Calculated properties

[r²SCAN+U+rVV10] potassium manganese trichloride (I4/mcm): maximum magnetic moment on an individual atom = 4.46 Bohr magnetons, saturation magnetisation μ_0M_s = 0.00 T, magnetic energy difference ΔE = E_other − E_FM (lowest-energy other order) = -38 meV per magnetic atom; vs expt.: KMnCl3 (orthorhombic, Pnma): ordered moment 3.78 μB (for Mn, 1.4 K)
[r²SCAN+U] terbium ferroborate (R32) (remark: 4f moments left out): maximum magnetic moment on an individual atom = 4.04 Bohr magnetons, saturation magnetisation μ_0M_s = 0.00 T, magnetic energy difference ΔE = E_other − E_FM (lowest-energy other order) = -23 meV per magnetic atom
[DFT (r2SCAN)] Zn₂MnPI₃ (Pmmn): maximum magnetic moment on an individual atom = 3.83 Bohr magnetons, saturation magnetisation μ_0M_s = 0.00 T, magnetic energy difference ΔE = E_other − E_FM (lowest-energy other order) = -499 meV per magnetic atom
[r²SCAN+rVV10] palladium(II) disulfate (P2₁): maximum magnetic moment on an individual atom = 1.39 Bohr magnetons, saturation magnetisation μ_0M_s = 0.00 T, magnetic energy difference ΔE = E_other − E_FM (lowest-energy other order) = -13 meV per magnetic atom
[DFT (r2SCAN)] LiMn₂AsS (P4/nmm): maximum magnetic moment on an individual atom = 3.83 Bohr magnetons, saturation magnetisation μ_0M_s = 0.00 T, magnetic energy difference ΔE = E_other − E_FM (lowest-energy other order) = -518 meV per magnetic atom
[r²SCAN+rVV10] Cu2MgMn3O8 (R-3m): maximum magnetic moment on an individual atom = 2.66 Bohr magnetons, saturation magnetisation μ_0M_s = 0.75 T, magnetic energy difference ΔE = E_other − E_FM (lowest-energy other order) = 5 meV per magnetic atom; vs expt.: CuMg0.5Mn1.5O4 (alloy, spinel, Fd-3m): saturation moment per atom 0.489 μB (4.2 K, treated at 900 C in O2, cooled very slowly)
[DFT (PBE)] Gd₃Nb₂B₁₀ (P6/mmm): maximum magnetic moment on an individual atom = 6.91 Bohr magnetons, saturation magnetisation μ_0M_s = 0.00 T, unsigned degree of spin polarisation at E_F = 0.0 %, magnetic energy difference ΔE = E_other − E_FM (lowest-energy other order) = -3 meV per magnetic atom
[DFT (r2SCAN)] Zr₂FeP₂ (P6₃/mmc) (remark: the magnetic order is undecided): maximum magnetic moment on an individual atom = 1.81 Bohr magnetons, saturation magnetisation μ_0M_s = 0.25 T, unsigned degree of spin polarisation at E_F = 31 %, magnetic energy difference ΔE = E_other − E_FM (lowest-energy other order) = 4 meV per magnetic atom